Simulation summary

We ran r2SCAN on Lu$_5$Ge$_3$C (space group P6$_3$/mcm, no. 193) and found that its interband part of Im ε(ω) at a photon energy of 3 eV is 12 and its interband part of Im ε(ω) at a photon energy of 5 eV is 7.9.
When KBa$_2$P$_5$O$_{15}$ (space group Pc, no. 7) is calculated with r2SCAN, the hole eff. mass (c direction) is 21 m0 and the hole mass along the b-axis is 23 m0.
We ran r2SCAN on Ni$_8$GaAs$_2$ (space group C2/m, no. 12) and found that its plasma energy is 3.56 eV, its root-mean-square Fermi velocity is 2.88 ×10⁵ m/s, its ρ$_{0λ}$ product is 12.1 ×10⁻¹⁶ Ω m², its ω$_p$,min is 3.07 eV, its plasma frequency along the direction where it is highest is 3.96 eV and its figure of merit ρλ along the optimal transport axis is 10.6 ×10⁻¹⁶ Ω m².
We ran HSE06 on Co$_3$(C$_2$O$_4$)(SeO$_3$)$_2$ (space group C2/m, no. 12) and found that its calculated minimum vertical gap between the valence and conduction bands is 3.70 eV.